First-principles data

Task: estimate the PBEsol result for the band of the bend of OH bonded to Si (mixed with the Si-O stretch of OH bonded to Si; motion of the slab's own bonds; 2 modes per cell) at the reacting site before the step O-H* + HfCp(NMe2)3 → O-Hf(C5H5)(NMe2)2* + HNMe2 on SiO₂(101) (α-cristobalite, 4.9 single silanols/nm²) (cell covering 1.6 square nanometres) (remark: such values missed their lab check in r2SCAN+rVV10).
Answer: intensity-weighted ⟨ν̃_harm⟩ 991 1/cm

Task: estimate the rev-vdW-DF2 result for the band of the symmetric N-C stretch of CH3 bonded to N (mixed with the rock of CH3 bonded to N; Si-N stretch of N bonded to two C and Si; one mode per cell) at the reacting site after the step SiMe3(NMe2) → SiMe3* + NMe2* on clean β-Si₃N₄(0001) surface (cell covering 1.5 square nanometres) (remark: such values missed their lab check in r2SCAN+rVV10; the product may have lower forms).
Answer: ν̃_harm 988 1/cm

Task: estimate the PBEsol result for the band of the wag of NH2 bonded to two Hf (mixed with the twist of NH2 bonded to two Hf; 3 modes per cell) at the reacting site before the step N-H* + HfCl4 → N-HfCl3* + HCl on aminated monoclinic-phase HfO₂(001) surface with 3.8 nm⁻² bridging NH₂ plus 3.8 nm⁻² bridging OH (cell covering 1.1 square nanometres) (remark: such values missed their lab check in r2SCAN+rVV10).
Answer: intensity-weighted ⟨ν̃_harm⟩ 682 1/cm

Q: What does rev-vdW-DF2 give for the band of the wag of NH2 bonded to Si (the lower in wavenumber of 2 such; one mode per cell) at the reacting site after the step N-H* + SiMe3(NMe2) → N-SiMe3* + HNMe2 on Si(100)-(2×1):H,NH₂ (one of each per dimer, NH₂ at the same end of every dimer in a row) (cell covering 1.2 square nanometres) (remark: the product may have lower forms)?
A: The ν̃_harm is 550 1/cm.

Task: estimate the r2SCAN result for Ca on Y's site next to Si on Y's site in cubic Y2O3 (Ia-3) (charge 0, C1 symmetry, local vibrational mode: the 2nd highest of 4, mainly a stretch of O-Si) (remark: its lab check passed, but had no case like this).
Answer: ν_harm 772 1/cm, harmonic LVM frequency ω with ³⁰Si instead of ²⁸Si as the defect Si atom 763 1/cm and harmonic LVM frequency with one ¹⁶O located 1.69 Å from the defect Si replaced by ¹⁸O 751 1/cm

Task: estimate the r²SCAN+rVV10 result for the band of the Ga-O stretch of O bonded to Ga and Si (mixed with the antisymmetric Si-O stretch of O bonded to Ga and Si; the higher in wavenumber of 2 such; one mode per cell) at the reacting site after the step O-H* + O-SiMe2(NMe2)* → (O)2SiMe2* + HNMe2 (earlier: SiMe2(NMe2)2 binds at O-H and loses NMe2 as HNMe2) on a-InGaZnO₄ surface at a coverage of 6.9 OH/nm² (cell covering 1.2 square nanometres) (remark: such values missed their lab check in r2SCAN+rVV10; one small patch, and a learned potential made the glass; the product may have lower forms).
Answer: ν̃_harm 572 1/cm and harmonic frequency of the deuterated isotopologue (D replacing H) 529 1/cm

Q: What does r²SCAN+rVV10 give for the band of the rock of CH3 bonded to C (the 3rd highest in wavenumber of 4 such; 2 modes per cell) at the reacting site after the step ZnEt2 → ZnEt* + Et* on bare Ru(0001) (1.0 nm² cell) (remark: such values missed their lab check in r2SCAN+rVV10; the product may have lower forms)?
A: The intensity-weighted ⟨ν̃_harm⟩ is 994 1/cm and the harmonic frequency of the deuterated isotopologue (D replacing H) is 752 1/cm.

Task: estimate the r²SCAN+rVV10 result for the band of the symmetric stretch of H bonded to B and Mo (mixed with the antisymmetric stretch of H bonded to B and Mo; the highest in wavenumber of 3 such; one mode per cell) at the reacting site after the step BH3 → BH2* + H* on bare (110)-oriented Mo (cell covering 1.1 square nanometres) (remark: such values missed their lab check in r2SCAN+rVV10; the product may have lower forms).
Answer: ν̃_harm 2300 1/cm and harmonic frequency of the deuterated isotopologue (D replacing H) 1727 1/cm